First-principles data

[HSE06 on r²SCAN+rVV10 geometries] layered hexagonal Al0.83Sc0.17N (held flat) where O fills 6.25% of the anion sites and compensating vacancies fill 2.08% of the cation sites, fully relaxed, single Al39Sc8N45O3 SQS (remark: not checked against measurements): VBM relative to wurtzite, aligned at the anions = 0.96 eV, CBO with respect to the wurtzite phase (anion-aligned, positive if higher than in wurtzite) = -0.21 eV
[ωB97M-V//ωB97X-D3(BJ)] the gas-phase dissociation GeF4(NMe3)⁺ (in loosely held pieces) → GeF4 + NMe3⁺ (remark: not checked against measurements): 0 K dissociation energy = 0.18 eV
[ωB97M-V/SMD//B3LYP-D4] intermediate in the aqueous cleavage of the Si-N bond of Si(NHSiH3)2(OH)-NHSiH3 (a cluster model of silicon nitride) by water (helped by HF), 3 further explicit waters, etchant at 1 mol/L, associative path; at this point: adduct: Wiberg bond order between the central Si and the leaving N = 0.40, IAO net charge q(Si) of the central atom = 1.76 e, IAO charge on the leaving N = -0.93 e
[ωB97M-V/SMD//B3LYP-D4 with no outer waters] monocation [Cu(CH4N2O)(H2O)2]⁺ in water solution, distorted T-shaped, singlet, ligand bound by 1 carbonyl O; ligand, in any protonation state: urea: Cu IAO atomic charge = 0.74 e, intrinsic atomic orbital charge on the urea ligand = 0.09 e, ⟨q_IAO⟩ of the H₂O ligands = 0.08 e, charge of the most positive hydrogen atom in the intrinsic atomic orbital basis = 0.442 e
[HSE06 on r²SCAN geometries] a-In–Ga–Zn–O with cation ratio In:Ga:Zn = 10:1:1, In atom (bonded to 6 O at 2.17 to 2.25 Å), quenched structure 4, no defects (remark: such values missed their lab check, which had only other elements; a learned potential made the glass): nuclear quadrupole interaction constant C_Q(¹¹⁵In) = 162 MHz
[PW6B95-D3(BJ)//ωB97X-D3(BJ)] initial complex formed by AlCl3 and SiH2Cl2 en route to Al(SiHCl2)Cl2 and HCl via gas-phase silylation, singlet state (remark: not checked against measurements): enthalpy minus the summed enthalpies of the isolated reactants, all at 298 K = -45.8 kJ/mol
[r²SCAN ΔSCF on r²SCAN+rVV10 geometries] H_fcc/Ru(0001) at θ_H = 1, C atom (bonded to 3 H and N; one of 2 alike) of intact adsorbed 1,3-dimethylimidazol-2-ylidene, surface concentration Γ = 0.99 nm⁻² (remark: not checked against measurements; at best metastable, as a reacted form is lower; the hole is probably overscreened in this small cell): core-level C 1s binding-energy shift (relative to C bonded to 3 H and N in gaseous IMe, after adding the adsorbate-free surface's work function) = -0.53 eV, final-state (screening) part of the C 1s shift (relative to C bonded to 3 H and N in gaseous IMe, after adding the adsorbate-free surface's work function) = -2.02 eV
[rev-vdW-DF2//r²SCAN+rVV10] wurtzite CoO(0001) with 5.7 bridging OH per nm² (a model of native cobalt oxide), reaction MoCl5 → MoCl4* + Cl* at a full inhibitor layer of acetic acid (bound by AcOH + OH* → C2H3O2* + H2O; 5.7 per nm²), supercell area of 1.40 nm² (remark: not checked against measurements; a higher saddle may lie on the way; from a constrained structure, not a true saddle; its electronic state is in doubt; the adsorbed precursor is ionized, so this holds only at about one per cell; the constraint may raise the top; this method nearly closes the oxide's gap): reaction barrier from the adsorbed state = 2.90 eV